formula; case; method; remark; log10 of the Eyring rate constant per bond (s⁻¹) in pure water at 80 °C; log10 of the Eyring rate constant per bond (s⁻¹) in pure water at 160 °C
the aqueous cleavage of the Zn-Se bond of Zn(OH)(H2O)2-SeH (a cluster model of ZnSe) by water; 3 further explicit waters, in pure water, hydrolysis; ωB97M-V/C-PCM//B3LYP-D4; "this method missed its lab check; the change with temperature is unreliable; the metal has fewer neighbors than in many solids, so may react far more easily than its film; the metal may hold too few waters; ωB97M-V's barriers on metals are below measured ones"; 3.9; 5.3